## the gas-phase reaction Ni(CO)3(CNMe) → Ni(CO)3 + CNMe, CNMe: methyl isocyanide
ωB97M-V//PBE0-D3(BJ) results
remark: this method missed its lab check; unsure, as CCSD(T) disagrees
ΔG_rxn at 700 K and 1 bar: 2 kJ mol⁻¹